Calculated properties

With GGA-PBEsol, we obtain for the calcium palladium antimonide Ca2Pd3Sb (space group R-3m) a mean density of states in a window of roughly ±0.2 eV centred on E_F of 0.478 states/eV per atom, a polycrystalline shear modulus in the Voigt-Reuss-Hill approximation of 39.83 GPa, a Hill Young's modulus E_H of 105.1 GPa, a second-order elastic constant C11 of 155.1 GPa, a second-order elastic constant C12 of 55.78 GPa and a second-order elastic constant C13 of 69.23 GPa.